DFT results

r2SCAN shifted to the HSE06 gap+SOC gives AlPbCl$_5$ [C2/c, #15] a lowest photon energy with direct absorption coefficient α$_{dir}$ ≥ 1 μm⁻¹ of 3.24 eV, a calculated optical absorption onset relative to E$_g$ of 0.01 eV, a lowest photon energy with direct absorption coefficient α$_{dir}$ ≥ 10 μm⁻¹ of 3.30 eV, a direct contribution to the absorption coefficient at 589 nm of 0.00 per μm and an ideal solar cell efficiency for a 0.5 μm thick absorber with direct absorption only of 2.6 %.